{"compound": "Zn2GeO4", "space_group": "I4_1/amd", "system": "point defect Si_{Ge}, 1 in 4", "method": "PBEsol", "ΔE_sub [eV]": -2.9}
{"compound": "CdZn4S2Se3", "space_group": "Imm2", "method": "PBE0", "calculated widest band gap in the vicinity of the Fermi level [eV]": 2.887, "calculated E_LUMO − E_HOMO [eV]": 2.887}
{"compound": "BaAu2Si", "space_group": "I4_1/amd", "system": "(110) face, 3.8 Å film", "method": "r2SCAN", "mean nearest-neighbor separation [angstrom]": 2.598, "distance between the top and bottom atomic planes of the slab [angstrom]": 2.439, "shortest interatomic distance d_min [angstrom]": 2.389}
{"compound": "BaSO4", "space_group": "Pnma", "method": "optB88-vdW", "remark": "doubtful: it includes the strain energy of another functional's geometry", "ΔHf [eV atom⁻¹]": -2.4, "experimental value": "formation enthalpy = -1473.2 kJ/mol, or -2.5448 eV/atom (298 K)"}
{"compound": "GaGeO3", "space_group": "P-31m", "method": "LDA", "remark": "doubtful: it includes the strain energy of another functional's geometry", "ΔHf [eV atom⁻¹]": -1.9}
{"compound": "Sn5S6", "space_group": "C2/m", "system": "(110) face, 11.8 Å film", "method": "HISS", "remark": "doubtful: it includes the strain energy of another functional's geometry", "γ_surf [J/m^2]": 0.0}
{"compound": "Cu3TaS3Te", "space_group": "R3m", "method": "SG4", "calculated widest band gap in the vicinity of the Fermi level [eV]": 1.549, "calculated E_LUMO − E_HOMO [eV]": 1.549}
{"compound": "W4RuIr3", "space_group": "Fmm2", "method": "PBEsol+DMFT", "calculated bandgap [eV]": 0.0}
{"compound": "roquesite (CuInS2)", "system": "point defect As_{Cu}, 1 in 8", "method": "r²SCAN+D4", "ΔE_sub [eV]": 2.7}
{"compound": "Sc2Te3", "space_group": "R-3", "method": "PBEsol", "elastic stiffness coefficient c44 [GPa]": 30.71, "Poisson's ratio (Hill)": 0.221, "polycrystalline longitudinal elastic wave velocity vl [km s⁻¹]": 3.654, "transverse elastic wave velocity in the polycrystal [km s⁻¹]": 2.187, "Debye temperature ΘD from the average sound velocity [K]": 234.8}
{"compound": "ZnHfN2", "space_group": "I-42d", "method": "r2SCAN", "calculated lowest direct band-gap energy E_dir [eV]": 3.090}
{"compound": "KIn5S8", "space_group": "C2/m", "system": "neutral In vacancy (site 3 of 3), 28-atom cell", "method": "PBEsol", "net spin magnetisation per cell [μ_B]": 1}
{"compound": "ZnIn2SnSb4", "space_group": "I-42m", "system": "(100) face, 9.6 Å film", "method": "PBEsol", "ionisation energy [eV]": 4.8}
{"compound": "Ca3SnSe4", "space_group": "P4/mmm", "system": "(110) face, 8.8 Å film", "method": "HSE06", "ionisation energy [eV]": 4.2}
{"compound": "SrCO3", "space_group": "P2_1/m", "method": "PBEsol", "ΔHf [eV atom⁻¹]": -2.4, "experimental value": "SrCO3 (strontianite, Pnma): formation enthalpy = -1218 kJ/mol (298 K)"}
{"compound": "ZrPdIn2", "system": "(001)-oriented slab, about 10 Å thick (on the ordered crystal's own axes)", "method": "rev-vdW-DF2", "workfunction [eV]": 4.2}